With PBEsol, we obtain for In3Ga2AlN6 (P3m1) a K0 of 157 GPa. With PET-OMAD-S+D3(BJ) (machine-learned potential), we obtain for ordered AlP0.5As0.5 (P-4m2) a K0 of 80 GPa.